First-principles data

## tetragonal ordered Li0.5Na0.5GaS2 [No. 82]
PBE0 results
modulus of rigidity (Hill average): 17.87 GPa
E_VRH: 47.23 GPa
elastic modulus C11: 72.17 GPa
elastic modulus C12: 29.10 GPa
elastic modulus C13: 38.33 GPa
elastic modulus C33: 46.60 GPa